formula & functional & remark & result & experiment \\
\hline
BeO(11$\bar{2}$0)/RbHoSe$_2$(10$\bar{1}$4) junction & r2SCAN+rVV10 & - & ideal work of separation 0.376 J/m^2; minimum interfacial distance 2.55 Å; interface dipole Δ 0.376 eV & - \\
ZrSSe/ZrSeS van der Waals heterostructure & r2SCAN+rVV10 with HSE06 band edges & - & conduction-band edge of ZrSSe above that of ZrSeS -0.101 eV & - \\
Pm-3m LaMg(110) on F-43m ZnS(110) & r2SCAN+rVV10 & - & minimum interfacial distance 2.86 Å; interface dipole Δ -1.16 eV & - \\
GaSb/Al$_{0.1875}$In$_{0.8125}$As heterojunction, pseudomorphic on GaSb(001) & HSE06 + SOC & - & conduction-band edge of Al0.1875In0.8125As above that of GaSb -0.659 eV; valence-band edge of GaSb above that of Al0.1875In0.8125As 0.618 eV; computed band gap E$_g$ of GaSb 0.589 eV; computed band gap E$_g$ of Al0.1875In0.8125As 0.548 eV & - \\
P63/mmc VP(10-10) on R-3m CaCN2(11-20) & r2SCAN+rVV10 with HSE06 band edges & this method failed a lab check: a barrier's change between two metals on one substrate & Schottky barrier to the conduction band 2.88 eV; Schottky barrier to the valence band 1.97 eV & - \\
film of CaAl$_4$O$_7$(100) on KCuO$_2$(010) & r2SCAN+rVV10 with HSE06 band edges & - & valence-band edge of CaAl$_4$O$_7$ above that of KCuO$_2$ -0.564 eV; conduction-band edge of CaAl$_4$O$_7$ above that of KCuO$_2$ 2.37 eV & - \\
TiAl$_3$(101)/SnO$_2$(101) junction & r2SCAN+rVV10 & - & minimum interfacial distance 1.75 Å; interface dipole Δ -1.14 eV & - \\
LaOCl/MgPSe$_3$ van der Waals heterostructure & r2SCAN+rVV10 with HSE06 band edges & this method failed a lab check: barrier for holes & valence-band edge of MgPSe$_3$ above that of LaOCl 1.47 eV & - \\
cubic C(100)/KI(100) junction & r2SCAN+rVV10 & - & ideal work of separation 0.365 J/m^2; minimum interfacial distance 3.38 Å; interface dipole Δ 0.675 eV & - \\
Fm-3m PtIn2(110) on Fm-3m Cu(100), fit 4 & r2SCAN+rVV10 & - & ideal work of separation 2.59 J/m^2; minimum interfacial distance 2.59 Å; ΔΦ (PtIn$_2$ relative to Cu) -0.171 eV & - \\
PtTeS/HfS$_2$ van der Waals heterostructure & HSE06 with r2SCAN's spin-orbit shift & - & computed band gap E$_g$ of HfS$_2$ 2.01 eV; computed band gap E$_g$ of PtTeS 1.23 eV & - \\
Mg$_4$Ta$_2$O$_9$(0001)/cubic BN(111)B junction & r2SCAN+rVV10 & - & minimum interfacial distance 1.41 Å & - \\
zircon-type tantalum borate & r2SCAN meta-GGA & - & density 8.00 g/cm³; energy relative to the most stable decomposition products -64 meV/atom; E$_{coh}$ 7.14 eV/atom & density = 7.86 g/cm³ (behierite) \\
Ti$_2$O$_3$(11$\bar{2}$0)/TiC(100) junction & r2SCAN+rVV10 & - & ideal work of separation 2.50 J/m^2; minimum interfacial distance 2.02 Å; ΔΦ (Ti$_2$O$_3$ relative to TiC) -0.918 eV & - \\
BAsO$_4$(100) covered by Hf(0001) & r2SCAN+rVV10 with HSE06 band edges & this method failed a lab check: a barrier's change between two metals on one substrate & Schottky barrier to the conduction band 1.85 eV; Schottky barrier to the valence band 4.89 eV & - \\
C2/m TaAs2(100) on Pnma YF3(101) & r2SCAN+rVV10 with HSE06 band edges & this method failed a lab check: a barrier's change between two metals on one substrate & Schottky barrier to the conduction band 4.06 eV; Schottky barrier to the valence band 6.25 eV & - \\